Calculated properties

Compound & Symmetry & Case & Functional & Remark & Result \\
\hline
Pt3Ni4Ge4 & P3m1 & - & AM05 & - & density of states within about 0.4 eV of the Fermi energy 0.459 states/eV per atom \\
Sc8ZrN6 & R-3 & at 4.5 GPa & MS-PBEl & - & density of states within about 0.4 eV of the Fermi energy 0.330 states/eV per atom \\
Sc6Bi2SbTe3 & C2/m & -1.5% biaxial strain in the (001) plane & PBEsol & - & density of states within about 0.4 eV of the Fermi energy 0.538 states/eV per atom; energy difference ΔE with respect to the unstrained lattice 3.172 meV/atom; mean in-plane stress (negative in compression) -1.337 GPa \\
Ti2NbCu6Al3 & P4/mmm & -0.5% biaxial strain in the (001) plane & PBEsol & - & density of states within about 0.4 eV of the Fermi energy 0.615 states/eV per atom; spin polarization near the Fermi level 0.70 %; largest on-site spin moment 0.424 μ_B; energy difference ΔE with respect to the unstrained lattice 0.346 meV/atom; mean in-plane stress (negative in compression) -0.778 GPa \\
Ba3Ca3CdAu4 & Cm & - & WC & - & density of states within about 0.4 eV of the Fermi energy 0.694 states/eV per atom \\
Zn2SnAs3 & Cm & Cm order & LDA & - & density of states within about 0.4 eV of the Fermi energy 0.370 states/eV per atom \\
Zr4In2AlGa & Cmmm & ε_biax = -2% in the (001) plane & r2SCAN+D3(BJ) & doubtful: the average over energy may be far from the value at the Fermi level itself, and can even change the other way & density of states within about 0.4 eV of the Fermi energy 0.599 states/eV per atom \\
In4B3As7 & R3m & - & PBEsol & - & density of states within about 0.4 eV of the Fermi energy 0.125 states/eV per atom \\